Simulation summary

Cu2CoSiSe2Te2 (space group C2) by DFT (r2SCAN) (remark: not the ground state) → average nearest-neighbor distance at the 4-coordinate Co site 2.516 Å